otherwise clean Si(001)-(2×1) with one Ge substituent in the nearest equivalent top site unbonded to the site, reaction SiH2Cl* → SiH2* + Cl* (decomposition of an adsorbed fragment; the group's Cl moves to a surface Si atom that is three or more bonds from its site, and its Si atom bonds to a surface Si atom that is two bonds from its site) at the two atoms of one dimer (Si-SiH2Cl and Si-Cl), periodic surface cell, 2.36 nm² | r2SCAN+rVV10 (remark: not checked against measurements; a state with two lone dangling bonds may have a lower, spin-polarized form; the reference surface relaxed to a lower form) | reaction energy: -0.60 eV
ZrCl–Cl bond-breaking step ZrCl2* → ZrCl* + Cl* on Al-terminated D023-ZrAl3(110) | RPBE//rev-vdW-DF2 (remark: this method puts whole depositions too far uphill) | ΔE_rxn (species adsorbed separately): 0.00 eV
dissociation of adsorbed CHCHCO into adsorbed CHCHC and O on Ir(100) | RPBE//rev-vdW-DF2 (remark: not checked against measurements) | ΔE_rxn (species adsorbed separately): 0.29 eV
RuAl(110) with 4.0 chlorine atoms per square nanometre on the terrace, etch step *RuCl3 + *Cl → RuCl4(g) (the Ru is an adatom, and takes Cl from the terrace), 1.00 nm^2 surface supercell | RPBE//r2SCAN+rVV10 (remark: not checked against measurements; a structure isn't fully relaxed; its electronic state is in doubt; r2SCAN+rVV10's magnetism here may be an artefact; the open-shell product is less sure) | ΔE_rxn (to separated products): 3.29 eV | desorption energy (E_des) of the gas-phase product: 3.73 eV
reaction ScCp2Cl* → ScCp2* + Cl* on Sc/Si-terminated ScSi(010) (axes c < a < b) | RPBE//rev-vdW-DF2 (remark: this method puts whole depositions too far uphill) | ΔE_rxn (species adsorbed separately): -0.18 eV
the reaction Al(N(CH3)2)2(hfac)* → Al(N(CH3)2)2* + hfac* on Al/Cu-terminated η2-CuAl(001) (axes b < c < a), hfac: hexafluoroacetylacetonate | optB88-vdW//rev-vdW-DF2 (remark: this method puts whole depositions too far uphill) | ΔE_rxn (species adsorbed separately): 0.20 eV
the reaction Co(CO)3(NO)* → Co(CO)2(NO)* + CO* on Co(0001) | rev-vdW-DF2 (remark: this method puts whole depositions too far uphill; a ligand is bound by another atom than usual) | ΔE_rxn (species adsorbed separately): -0.18 eV
reaction Ru(Me-amd)2(CO)2* + O* → Ru(CH3NC(CH3)NCH2)(Me-amd)(CO)2* + OH* on Ru(0001), Me-amd: N,N'-dimethylacetamidinate | r2SCAN+rVV10//rev-vdW-DF2 (remark: this method puts whole depositions too far uphill) | ΔE_rxn (species adsorbed separately): 0.32 eV